Computed values

At the scalar-relativistic r2SCAN level, an isolated pair of neutral Rh and Sb atoms (lowest electronic state found) shows a HOMO level at 0.35 Å separation of -3.63 eV, a HOMO level at 0.4 Å separation of -4.83 eV, a HOMO level at 0.45 Å separation of -4.15 eV, a HOMO level at 0.5 Å separation of -4.52 eV, a HOMO level at 0.6 Å separation of -4.94 eV and a HOMO level at 0.7 Å separation of -3.10 eV.
At the scalar-relativistic r2SCAN level, a pair of neutral In and Tl atoms in vacuum (lowest electronic state found) shows a HOMO level at 2.6 Å separation of -4.02 eV.
At the scalar-relativistic r2SCAN level, a neutral Be atom interacting with a second neutral Be atom in vacuum (lowest electronic state found) shows a HOMO level at 2 Å separation of -4.49 eV and a HOMO level at 2.2 Å separation of -4.61 eV.
At the scalar-relativistic r2SCAN level, an isolated pair of neutral Ti and V atoms (lowest electronic state found) shows a HOMO level at 1.1 Å separation of -2.89 eV, a HOMO level at 1.2 Å separation of -2.28 eV, a HOMO level at 1.3 Å separation of -1.92 eV, a HOMO level at 1.4 Å separation of -3.01 eV, a HOMO level at 1.5 Å separation of -3.31 eV and a HOMO level at 1.6 Å separation of -3.54 eV.
At the scalar-relativistic r2SCAN level, a pair of neutral Se and Os atoms in vacuum (lowest electronic state found) shows a HOMO level at 1.4 Å separation of -4.85 eV, a HOMO level at 1.5 Å separation of -4.53 eV, a HOMO level at 1.6 Å separation of -4.35 eV, a HOMO level at 1.8 Å separation of -4.74 eV and a HOMO level at 2 Å separation of -5.13 eV.
According to scalar-relativistic r2SCAN, a pair of neutral Hf and Os atoms in vacuum (lowest electronic state found) has a HOMO level at 1.6 Å separation of -4.12 eV, a HOMO level at 1.8 Å separation of -4.57 eV and a HOMO level at 2 Å separation of -3.86 eV.
According to scalar-relativistic r2SCAN, an isolated pair of neutral K and Xe atoms (lowest electronic state found) has a HOMO level at 1.2 Å separation of -2.77 eV, a HOMO level at 1.3 Å separation of -2.89 eV, a HOMO level at 1.4 Å separation of -2.31 eV, a HOMO level at 1.5 Å separation of -2.50 eV, a HOMO level at 1.6 Å separation of -2.55 eV and a HOMO level at 1.8 Å separation of -2.48 eV.
According to scalar-relativistic r2SCAN, a pair of neutral Fe and Ni atoms in vacuum (lowest electronic state found) has a HOMO level at 0.25 Å separation of -6.55 eV, a HOMO level at 0.3 Å separation of -4.15 eV, a HOMO level at 0.35 Å separation of -3.00 eV, a HOMO level at 0.4 Å separation of -5.24 eV, a HOMO level at 0.45 Å separation of -5.22 eV and a HOMO level at 0.5 Å separation of -4.94 eV.